DFT results

Task: estimate the transition-state theory on HSE06-D3(BJ)//r2SCAN+rVV10 result for the reaction HfCl4 → HfCl3* + Cl* at a full inhibitor layer of acetylacetone (enol) (bound by Hacac + OH* → C5H7O2* + H2O; 2.8 per nm²) on Cu2O(100) with 5.6 bridging OH/nm² (model of native copper oxide) (1.43 nm² supercell, gas pressure 10 Pa) (remark: not checked against measurements; from a constrained structure, not a true saddle; the top may be a constrained point on the way into the layer; with estimated vibrations).
Answer: log10 of the rate constant of the reaction from the adsorbed state in s⁻¹ (250 °C) 8.6

Q: What does HSE06-D3(BJ)//r2SCAN+rVV10 give for the reaction N-H* + WF6 → N-WF5* + HF on NH2/NH-terminated amorphous Si3N4 (4.3 NH2/nm², 4.3 NH/nm²) (cell footprint 1.16 nm²) (remark: not checked against measurements; its edge-sharing tetrahedra may be unusually reactive; one patch of a glass that a learned potential made; the slab has a lower form)?
A: The reaction energy (from the separated reactants to the adsorbed products) is -0.71 eV, the reaction energy (from the separated reactants to the separated products) is -0.44 eV and the desorption energy of the gaseous product is 0.27 eV.

Task: estimate the B2GP-PLYP-D3(BJ)//ωB97X-D3(BJ) result for the dissociation of gaseous Ru(C2H4)(CO) into Ru(C2H4) and CO (remark: not checked against measurements; a ground state's spin is unsure).
Answer: bond dissociation energy at 0 K 2.33 eV

Q: What does CCSD(T)//ωB97X-D3(BJ) give for the gas-phase metathesis of Al(CH3)2Cl with SiH3N(CH3)2 to form Al(N(CH3)2)(CH3)Cl and SiH3CH3 (remark: not checked against measurements)?
A: The activation enthalpy at 298 K (from separated reactants, singlet path) is 5.4 kJ/mol.

Q: What does r²SCAN give for an In atom (bonded to 5 O; 3.99 Å from the defect) at an O vacancy (charge 0; the missing O was bonded to 3 In; nearest metals In at 1.7 Å, In at 2.0 Å, In at 2.6 Å, Zn at 3.3 Å and In at 3.6 Å) in amorphous In-Ga-Zn-O (In:Ga:Zn = 3:1:1) (remark: such values missed their lab check, which had only other elements; a learned potential made the glass)?
A: The quadrupole coupling C_Q of ¹¹⁵In is 214 MHz and the field-gradient asymmetry η is 0.39.

Task: estimate the RPBE//rev-vdW-DF2 result for AlH(CH3)2(ads) → Al(CH3)2(ads) + H(ads) on Al3Sc(111) with mixed Al/Sc termination.
Answer: activation barrier from the adsorbed reactant 0.00 eV and energy of the transition state relative to the gas-phase reactant -0.89 eV

Q: What does PBE0-D3(BJ)//ωB97X-D3(BJ) give for the gas-phase DEA reaction ZnH2 + e⁻ → ZnH⁻ + H (remark: not checked against measurements)?
A: The thermochemical threshold energy at 0 K is 2.44 eV.

Q: What does r2SCAN ΔSCF on r2SCAN+rVV10 geometries give for a surface Rh atom (bonded to 9 Rh, and to Cl of the adsorbate; level with the adsorbate-free surface's top heavy atom; one of 3 alike) beside the adsorbed product of the step AlCl3 → AlCl2* + Cl* on bare Rh(111) (coverage 1.01 per nm²) (remark: its lab check passed, but had no case like this; the product may have lower forms)?
A: The core-level Rh 3d5/2 binding energy (from the Fermi level, calibrated to one measured line) is 306.90 eV, the core-level Rh 3d5/2 binding-energy shift (relative to the substrate's own line) is -0.32 eV, the initial-state part of the Rh 3d5/2 shift (relative to the substrate's own line) is -0.38 eV and the final-state (screening) part of the Rh 3d5/2 shift (relative to the substrate's own line) is 0.06 eV.

Q: What does r²SCAN give for Mn on Hf's site in HfZrO4 in Pc (net spin 4 μB at charge -1 and 5 μB at charge -2) (remark: such values missed their lab check)?
A: The emission width at 0 K (electron capture at charge -1) is 0.57 eV.

Task: estimate the r2SCAN+rVV10 result for a vacuum-separated ZrO2 (011) slab containing 8 cation planes and constructed from the non-centrosymmetric orthorhombic structure (space group Pca2_1) (polar axis c, in-plane lattice relaxed, with areas as cut, with 1 × (OH⁻ added on the positive face and H⁺ added on the negative face) per 38 Å² cell) (remark: not checked against measurements).
Answer: mean bond length of O bound to 2 cations (at the polarization's positive face) 1.99 Å, mean Bader charge of O bound to 2 cations (at the polarization's positive face) -1.27 e, mean bond length of O bound to 3 cations (at the polarization's positive face) 2.10 Å, mean Bader charge of O bound to 3 cations (at the polarization's positive face) -1.30 e, mean bond length of OH bound to 1 cation (at the polarization's positive face) 1.94 Å and mean Bader charge of OH bound to 1 cation (at the polarization's positive face) -0.64 e

Task: estimate the r2SCAN-D4//ωB97X-D3(BJ) result for dissociative electron ionisation of an isolated AlH2(CF3) molecule giving neutral AlH(CF3), H⁺ and 2 outgoing electrons (remark: not checked against measurements).
Answer: thermochemical threshold energy at 0 K 17.01 eV

Q: What does transition-state theory on ωB97M-V//r2SCAN+rVV10 give for the reaction O-H* + HfCp(NMe2)3 → O-Hf(C5H5)(NMe2)2* + HNMe2 (HfCp(NMe2)3 = (cyclopentadienyl)tris(dimethylamido)hafnium) on methylated amorphous SiO2 as a model for SiOCH, with 2.8 Si–CH3 nm⁻² and 1.4 OH nm⁻² (1.45 nm² supercell, gas pressure 10 Pa) (remark: r2SCAN+rVV10 missed its lab check on sticking probabilities; one patch of a glass that a learned potential made; the slab may have a lower form)?
A: The Arrhenius activation energy of the reaction from the adsorbed state (250 °C) is 0.14 eV, the log10 of the rate constant of the reaction from the adsorbed state in s⁻¹ (250 °C) is 11.2, the log10 of the reverse rate constant in s⁻¹ (250 °C) is 1.2 and the log10 of the reaction probability per collision (250 °C) is -0.1.

Task: estimate the PBE0-D3(BJ)//ωB97X-D3(BJ) result for the gas-phase reaction WCl5 + Si(OH)(CH3)(OSiH3)2 → W(OSi(CH3)(OSiH3)2)Cl4 + HCl (second reactant: a molecular model of a silanol beside a methyl; surface modeled: a low-k organosilicate) (remark: not checked against measurements; strong spin-orbit coupling is left out).
Answer: activation enthalpy at 298 K (from separated reactants, doublet path) -27.2 kJ/mol

Task: estimate the PBEsol on r2SCAN geometries result for Cu interstitial in a-W39Si23N38 (initially placed in the largest voids and relaxed, averaged over sites) (remark: the same calculation in r2SCAN missed its lab check; a learned potential made the glass; single hops understate the barrier to diffusion).
Answer: barrier of the easiest single hop 0.89 eV and solution energy at the easiest hop's saddle (against bulk Cu) 1.06 eV

Q: What does r2SCAN+rVV10//rev-vdW-DF2 give for the reaction CH3CN* → CH2CN* + H* on Co(0001) (remark: not checked against measurements)?
A: The reaction energy (each species adsorbed separately) is 0.44 eV.

Q: What does r2SCAN-D4//ωB97X-D3(BJ) give for gaseous CuBr2 (name: copper dibromide)?
A: The vertical ionization energy is 9.84 eV.

Q: What does PBEsol give for tetragonal (P42/nmc) ZrO2 co-doped with 6.25 at.% Lu and 6.25 at.% Nb (cation basis) (cell and ions relaxed to zero stress, single Zr28Lu2Nb2O64 SQS cell) (remark: the same calculation in r2SCAN+rVV10 missed its lab check)?
A: The mean static permittivity (at fixed strain) is 48.4, the lowest principal static permittivity (at fixed strain) is 21.4, the middle principal static permittivity (at fixed strain) is 57.1 and the highest principal static permittivity (at fixed strain) is 66.8.

Q: What does scalar-relativistic LDA give for an isolated pair of neutral Ar and Ti atoms (lowest electronic state found, relative to the separate atoms) (remark: not checked against measurements)?
A: The interaction energy (0.5 Å apart) is 852.1 eV, the interaction energy (0.6 Å apart) is 511.8 eV, the interaction energy (0.7 Å apart) is 317.4 eV, the interaction energy (0.8 Å apart) is 193.3 eV, the interaction energy (0.9 Å apart) is 119.4 eV and the interaction energy (1 Å apart) is 78.39 eV.

Task: estimate the PBEsol on r2SCAN geometries result for the recoil ejection of Cl from the surface of hydroxylated monoclinic HfO2(-111), with 2.3 terminal OH and 2.3 bridging OH per nm², then modified (OH replaced by Cl: 0.8 per nm²) (Cl knocked outward at 0° to the surface normal, no atom higher, 3 Cl-Hf bonds to the substrate, 1.31 nm² supercell at 0 K) (remark: not checked against measurements).
Answer: frozen-atom removal energy (to take neutral Cl far away with every atom frozen) 5.58 eV

Q: What does RPBE//rev-vdW-DF2 give for NH3_ads on platinum (111) (remark: the same calculation in rev-vdW-DF2 missed its lab check)?
A: The adsorption energy (negative if bound) is -0.62 eV.

Q: What does r2SCAN on r2SCAN+rVV10 geometries give for the reaction Si-O + H2 → Si-H + H-O of one molecule with one Si-O bond in amorphous silicon oxycarbide with 9% C and no H (modelled as Si42C10O64) (at the bond with the lowest transition state found) (remark: barely checked against measurements; the glass is a bond-switching model; probably about 0.2 eV too low, to judge by coupled cluster on molecules)?
A: The activation barrier (from the molecule's lowest state beside the bond) is 1.58 eV.

Q: What does r2SCAN on r2SCAN+rVV10 geometries give for one Xe atom in amorphous phosphosilicate with a 1:8 phosphorus-to-silicon atom ratio (represented by Si32P4O74) (lowest-energy interstitial site of one cell, centre 3 Å from the nearest pristine host atom, shortest contact with the host Xe···O 3.21 Å) (remark: not checked against measurements; the glass is a bond-switching model)?
A: The solution energy (from the free gas, negative if bound) is 0.19 eV.

Q: What does ωB97M-V//ωB97X-D3(BJ) give for the gas-phase dissociative electron attachment e⁻ + Sn(allyl)Cl3 → Sn(allyl)Cl2⁻ + Cl (remark: not checked against measurements)?
A: The thermochemical threshold energy at 0 K is 0.42 eV.

Q: What does r²SCAN give for an O atom (bonded to 2 In and 1 Ga; 3.22 Å from the defect) at interstitial H (charge +1; as a hydroxyl; nearest metals Zn at 2.2 Å, In at 2.5 Å, In at 2.6 Å, Ga at 2.6 Å and In at 2.7 Å) in amorphous InGaZnO4 (remark: not checked against measurements; a learned potential made the glass; without the cell's charged background, about 0.2 eV higher per unit of positive charge; with the core hole its sign may differ)?
A: The initial-state O 1s binding-energy shift (relative to its element's mean in the defect-free film) is -0.19 eV and the initial-state O 1s binding-energy shift (relative to the same atom without the defect) is 0.40 eV.

Q: What does rev-vdW-DF2 give for the reaction cyclo[C(CH(CH2)2)CCHC(CH3)(O)CCH]* → cyclo[C(CH(CH)(CH2))CCHC(CH3)(O)CCH]* + H* on Ru(10-15)?
A: The C-H distance in the transition state (breaking bond) is 1.61 Å, the magnitude of the transition state's imaginary frequency (rigid slab) is 876 cm-1, the net Bader charge on the adsorbate in the transition state is -1.73 e and the zero-point correction to the forward barrier is -0.10 eV.

Q: What does binary-encounter-Bethe (BEB) theory on Hartree-Fock orbitals with an ωB97M-V threshold give for gaseous BH(NHMe)2 (name: bis(methylamino)borane) (remark: not checked against measurements)?
A: The total electron-impact ionization cross section at 10 eV is 0.244 Å², the total electron-impact ionization cross section at 12 eV is 0.629 Å², the total electron-impact ionization cross section at 15 eV is 1.57 Å², the total electron-impact ionization cross section at 20 eV is 4.08 Å², the total electron-impact ionization cross section at 30 eV is 8.09 Å² and the total electron-impact ionization cross section at 50 eV is 11.6 Å².

Q: What does ωB97M-V//r2SCAN+rVV10 give for the reaction GaI2* + F* + HI(g) → GaI3* + HF(g) at a top Ga atom (originally bonded to 3 F and 2 O) on fluorinated β-Ga2O3(010), with 11.6 F per nm² (1.37 nm² cell) (remark: not checked against measurements; a state may be metastable; the surface is metastable, as it has a lower form)?
A: The reaction energy of the ligand's uptake is -0.07 eV.

Q: What does RPBE//r2SCAN+rVV10 give for a full inhibitor layer of chlorotrimethylsilane (bound by SiMe3Cl → SiC3H9* + Cl*) on clean (110) surface of molybdenum (supercell area 1.54 nm², surface density 2.0 molecules per nm²) (remark: r2SCAN+rVV10 missed its lab check on layers' densities and losses; its electronic state is in doubt)?
A: The mean reaction energy per molecule is -0.68 eV and the reaction energy of putting back the most weakly held molecule is -0.63 eV.

Q: What does r²SCAN give for an O atom (neighbours Zn at 1.93 Å (which has 4 O), Zn at 2.00 Å (4 O), In at 2.10 Å (5 O), Zn at 2.16 Å (5 O); 2.53 Å from the defect) at an O vacancy (charge +2; the missing O was bonded to 3 In and 2 Zn; nearest metals In at 2.5 Å, In at 2.5 Å, Zn at 2.5 Å, In at 2.6 Å and Zn at 2.7 Å) in amorphous In-Zn-O with In:Zn = 1:5 (remark: not checked against measurements; a learned potential made the glass; without the cell's charged background, about 0.2 eV higher per unit of positive charge; with the core hole its sign may differ)?
A: The initial-state O 1s binding-energy shift (relative to its element's mean in the defect-free film) is 0.25 eV and the initial-state O 1s binding-energy shift (relative to the same atom without the defect) is 0.53 eV.

Q: What does r2SCAN+rVV10 give for the ligand transfer F* + Si(CH3)4 → CH3* + SiF(CH3)3, which hands CH3 to a top In atom (originally bonded to 6 F) on (01-12) InF3 (simulation cell with a 1.17 nm² cross-section parallel to the surface) (remark: not checked against measurements)?
A: The adsorption energy before reaction (negative if bound) is -0.44 eV, the reaction energy (from the separated reactants to the separated products) is -0.01 eV, the reaction energy (from the separated reactants to the adsorbed products, before desorption) is -1.05 eV and the desorption energy of the gaseous product is 1.05 eV.

Task: estimate the ωB97M-V/SMD//B3LYP-D4 with no outer waters result for the aqueous conversion of [TiO(H3SiO4)2(H2O)3] (distorted octahedral, singlet, ligand bound by 2 O, protonated at O ×6) to [Ti(H3SiO4)2(OH)2(H2O)] (trigonal bipyramidal, singlet, ligand bound by 2 O, protonated at O ×6) (balanced by liquid water; ligand, in any protonation state: silicate) (remark: not checked against measurements).
Answer: standard Gibbs energy change at 25 °C -13.0 kJ/mol

Q: What does a collision-limit estimate on r2SCAN-D4//PBE0-D3(BJ) with Lindemann falloff give for the gas-phase reaction MoOCl → MoO + Cl (remark: not checked against measurements)?
A: The log10 of an upper bound on the rate constant in s⁻¹ (300 °C, in 100 Pa of N2) is -32.1.